Simulation summary

compound, space group, method, remark, E_form [eV/atom]
C6 Si5 Sn1, C2, SevenNet-0 (machine-learned potential), -, -0.07
Al1 H3 S3, P2₁2₁2₁, LAK, doubtful: it includes the strain energy of another functional's geometry, -0.54
Ag3 Co3 Fe2, P4mm, SevenNet-l3i5 (machine-learned potential), -, 0.17
2H-WSSe, P6₃mc, PET-MAD-S 1.6 (machine-learned potential), doubtful: it includes the strain energy of another functional's geometry, -0.76
La1 O2 S1 Ti1, P4/mmm, GGA-PBE, -, -2.53
CdZnSeTe, P3m1, GGA-PBE, doubtful: it includes the strain energy of another functional's geometry, -0.46
Cr1 Cu1 I1 N1, R3m, LDA, not the ground state, -0.04
CdZnGa4O8, F-43m, RPBE, -, -1.59
Ge1 Si3 Ti2 Zr2, Pm, PET-OMat-S (machine-learned potential), -, -0.78
Ir3 Nb4 P8, P-4m2, GGA-PBE, -, -0.49
Pb2 Se1 Te2 Zn1, P3m1, revTPSS, doubtful: it includes the strain energy of another functional's geometry, -0.32
Cu2 In2 S1 Se3, C2, LDA, -, -0.45